DFT results

Within r2SCAN+rVV10 shifted to the HSE06 gap, TaNb3Se8 (Pm) is found to have a refractive index n for 589 nm light polarised normal to (001) of 2.81, an index of refraction for a-polarized light (589 nm) of 3.00 and an index of refraction for b-polarized light (589 nm) of 3.40. Within r2SCAN+rVV10 shifted to the HSE06 gap, PdGeTe3 (C2/m) is found to have a real part of the refractive index at 589 nm with the electric field 7° off the a axis of 3.23, an index of refraction at 589 nm almost perpendicular to the ab-plane of 4.50 and an index of refraction for b-polarized light (589 nm) of 5.19. CsPN2 (C2/c) was studied in r2SCAN shifted to the HSE06 gap, where its index of refraction for b-polarized light (589 nm) equals 1.78, its refractive index along a* (λ = 589 nm) equals 1.79 and its RI at 589 nm (along c) equals 1.89. Within r2SCAN+rVV10 shifted to the HSE06 gap, CsNaAsH (P3m1) is found to have an ordinary-ray index of refraction at a wavelength of 589 nm of 2.52 and a RI at 589 nm (along c) of 2.28.